| Crystal | Space group | System | Theory | Remark | Result |
|---|---|---|---|---|---|
| single F atom inserted into amorphous TaC | - | averaged over cells, tunneling neglected | PBEsol + harmonic transition-state theory on rescaled r2SCAN geometries and vibrations | not checked against measurements; a site's energy may be too low, if the glass itself settled; a most stable site has a host atom moved to another place, and a lower one may have been missed; an unconverged hop may be higher; leaves out a cell with no converged saddle; for H in metallic glasses such barriers are mostly above the measured ones; a learned potential made the glass; may be off by several orders of magnitude | log₁₀(D/m² s⁻¹) at 25 °C -64.1; log₁₀(D/m² s⁻¹) at 100 °C -52.6; log₁₀(D/m² s⁻¹) at 400 °C -32.2 |
| CoSi2 (cobalt disilicide) | Fm-3m | H hopping between interstitial positions, quantum tunnelling not included | r2SCAN + harmonic transition-state theory | not checked against measurements | log₁₀ D (D in m²/s) at 100 °C -9.0; log₁₀ D (D in m²/s) at 400 °C -8.1; log₁₀ D (D in m²/s) at 800 °C -7.7; activation energy for diffusion from the Arrhenius slope at 400 °C 0.14 eV; log₁₀[D₀/(m² s⁻¹)] at 400 °C -7.0 |